First-principles data

Calculations on a 2D sheet of YCl3 with DFT (PBE) yield a calculated VBM–CBM gap of 5.1 eV.